| Compound | Space group | Functional | Result |
|---|---|---|---|
| SrLaAuTe3 | Pnma | r2SCAN+rVV10 | electric field gradient V_zz at Au 41.6 ×10²¹ V/m²; asymmetry parameter of the electric field gradient at Au 0.13; magnitude of C_Q(Au) 550 MHz; highest pure quadrupole resonance frequency of gold 276 MHz |
| ZrNiPt2 | P4/mmm, tetragonal | r²SCAN | electric field gradient V_zz at Pt 13.1 ×10²¹ V/m²; asymmetry parameter of the electric field gradient at Pt 0.80 |
| LaMgPt2Ga2 | P-3m1, trigonal | r²SCAN | electric field gradient V_zz at Pt 19.8 ×10²¹ V/m²; asymmetry parameter of the electric field gradient at Pt 0.00 |
| HgV4O10 | C2/m, monoclinic | r2SCAN+U | electric field gradient V_zz at Hg -51.1 ×10²¹ V/m²; asymmetry parameter of the electric field gradient at Hg 0.16; magnitude of C_Q(Hg) 478 MHz; highest pure quadrupole resonance frequency of mercury 240 MHz |
| Fe4Rh3Ir | Pmmm, orthorhombic | r²SCAN | electric field gradient V_zz at Ir -1.04 ×10²¹ V/m²; asymmetry parameter of the electric field gradient at Ir 0.95; magnitude of C_Q(Ir) 20.6 MHz; highest pure quadrupole resonance frequency of iridium 11.7 MHz |
| Ni14IrSn | Amm2 | r²SCAN | electric field gradient V_zz at Ir 5.73 ×10²¹ V/m²; asymmetry parameter of the electric field gradient at Ir 0.91; magnitude of C_Q(Ir) 113 MHz; highest pure quadrupole resonance frequency of iridium 63.9 MHz |
| Tl2HgGe2Cl6 | P-1, triclinic | r2SCAN+rVV10 | electric field gradient V_zz at Hg 9.47 ×10²¹ V/m²; asymmetry parameter of the electric field gradient at Hg 0.88; magnitude of C_Q(Hg) 88.6 MHz; highest pure quadrupole resonance frequency of mercury 49.7 MHz |
| Ca2IrCuN | P4/mmm | r²SCAN | electric field gradient V_zz at Ir -54.2 ×10²¹ V/m²; asymmetry parameter of the electric field gradient at Ir 0.00 |
| BaAu2Ge | I-4m2, tetragonal | r²SCAN | electric field gradient V_zz at Au -47.3 ×10²¹ V/m²; asymmetry parameter of the electric field gradient at Au 0.47 |
| La5AlSi2 | I4/mcm, tetragonal | r²SCAN | electric field gradient V_zz at Al 0.43 ×10²¹ V/m²; asymmetry parameter of the electric field gradient at Al 0.00; magnitude of C_Q(Al) 1.53 MHz; highest pure quadrupole resonance frequency of aluminum 0.458 MHz; asymmetry parameter of the electric field gradient at Si 0.14 |
| AuSb2S2 | P21/m, monoclinic | r2SCAN+rVV10 | electric field gradient V_zz at Au 29.6 ×10²¹ V/m²; asymmetry parameter of the electric field gradient at Au 0.10; magnitude of C_Q(Au) 392 MHz; highest pure quadrupole resonance frequency of gold 196 MHz |
| MgAg4Au4 | I4/mmm, tetragonal | r²SCAN | electric field gradient V_zz at Au 4.24 ×10²¹ V/m²; asymmetry parameter of the electric field gradient at Au 0.54; magnitude of C_Q(Au) 56.1 MHz; highest pure quadrupole resonance frequency of gold 29.4 MHz |